DFT results

MS-PBEl gives Pd5Y2Ge2 in P4/mmm, No. 123 (remark: doubtful: it includes the strain energy of another functional's geometry) a formation energy of -0.91 eV/atom.
LAK gives GaAl3Ba2O8 in P3, No. 143 (remark: doubtful: it includes the strain energy of another functional's geometry) a formation energy of -3.18 eV/atom.
r2SCAN+rVV10 gives PtNi2 in Cmcm (remark: doubtful: it includes the strain energy of another functional's geometry) a formation energy of -0.09 eV/atom.
rVV10 gives V3NbTe8 in R-3m, No. 166 a formation energy of -0.26 eV/atom.
r²SCAN predicts that BaSrZn2SiSn in P3m1, No. 156 has a formation energy of -0.53 eV/atom.
GGA-PBEsol predicts that SnMgSr in Pnma, No. 62 has a formation energy of -0.61 eV/atom.
GGA-PBEsol gives Zn8Mg2Se2TeS7 in Pm, No. 6 a formation energy of -0.84 eV/atom.
r²SCAN gives CaBa3Sr2N2Sb2 in Fmmm, No. 69 a formation energy of -1.07 eV/atom.